Computed values

HgCa2TeO6 (space group P-1, No. 2)
functional: PBEsol
formation energy per atom: -1.85 eV atom⁻¹